FrPH4 in Cmcm
functional: r²SCAN
atomic volume: 23 Å3/atom

Cs4US4 in I-42m
functional: r2SCAN+rVV10
shortest U–S bond length: 2.56 angstrom
shortest Cs–S bond length: 3.48 angstrom

NbVS4 in Pm
functional: r2SCAN+rVV10
elastic tensor component C11: 179 GPa
elastic tensor component C12: 55.6 GPa
elastic tensor component C13: 9.3 GPa
elastic tensor component C22: 184 GPa
elastic tensor component C23: 7.7 GPa
elastic tensor component C33: 45.2 GPa

La4YAs5 in I4/m
functional: r2SCAN+rVV10
mean La Bader volume: 22.6 Å³
mean Y Bader volume: 16.8 Å³
mean As Bader volume: 35.4 Å³